formula; case; method; remark; final-state (screening) part of the Al 2p3/2 shift (relative to the substrate's own line) [eV]
(0001) face of AlN with three quarters of its outermost aluminum atoms bound to NH₂ and the remainder to NH₃; "surface Al atom (bonded to 4 N; 1.8 Å below the surface's top heavy atom; one of 12 alike)"; r2SCAN ΔSCF on r2SCAN+rVV10 geometries; "its lab check passed, but had no case like this; the slab has an unscreened polarization field"; 0.18